Simulation summary

Crystal	Symmetry	Method	Theoretical E_g^dir [eV]
RbMgCoCl₅	C2/c, No. 15	hybrid DFT (HSE06)	4.81